DFT results

Formula & Space group & System & Theory & Remark & Result \\
\hline
ordered Ta$_{0.5}$Nb$_{0.5}$O$_2$ & Pmmm, orthorhombic & under 3 GPa pressure & DFT-PBEsol & - & density of states within about 0.4 eV of the Fermi level 0.423 states/eV per atom \\
vacancy-ordered double perovskite potassium hexabromoplatinate & Fm-3m, cubic & - & DFT-PBEsol & doubtful & hole mass (harmonic mean over directions) 0.982 m_e \\
Fe$_4$Co$_3$Ni & Pmm2, orthorhombic & +2% biaxial strain in (010), no Poisson relaxation & EAM (force field) & - & energy relative to the unstrained cell 9.319 meV/atom; mean in-plane stress, positive in tension 6.253 GPa \\
AlB$_7$N$_8$ & Amm2, orthorhombic & - & GFN1-xTB (tight binding) & doubtful: it relaxed to a cell whose proportions differ from the given one's by over 8% & calculated smallest direct gap 1.966 eV \\
InGaAsP & Pmm2, orthorhombic & - & DFT-PBEsol & - & shear modulus (Hill average) 36.44 GPa; Young's modulus (Hill average) 92.66 GPa; Poisson's ratio (Hill average) 0.271; Vickers hardness (empirical estimate) 5.503 GPa; longitudinal speed of sound in a polycrystal 4.803 km/s \\
ordered Sc$_{0.5}$In$_{0.5}$N & R-3m, rhombohedral & - & WC & - & hole mass (harmonic mean over directions) 0.402 m_e \\
InSbSeTe$_2$ & R3m, rhombohedral & - & PBE+D3(BJ) & - & volume 29.0 Å³ per atom \\
Nb2NPO & P2/m & - & DFT-PBE & - & density of states within about 0.2 eV of the Fermi level 0.531 states/eV per atom \\
SnGeO4 & Pmn21 & - & DFT-PBE & - & energy of formation -1.58 eV per atom \\
RbBaCrO$_3$ & Cmce, orthorhombic & - & DFT (r2SCAN) & - & largest spin moment on one atom 2.830 μB \\
Cu4NH & P-43m & +2.4% biaxial strain in the (001) plane, other dimensions held & PET-OMat-S (machine-learned potential) & without LO-TO splitting & top optical phonon 1104 cm⁻¹ \\
Sc$_3$InO$_6$ & R3, rhombohedral & - & MACE-MPA-0 (machine-learned potential) & - & elastic constant C44 76.44 GPa; Poisson's ratio (Hill average) 0.298; longitudinal speed of sound in a polycrystal 7.548 km/s; transverse speed of sound in a polycrystal 4.048 km/s; elastic Debye temperature 582.9 K \\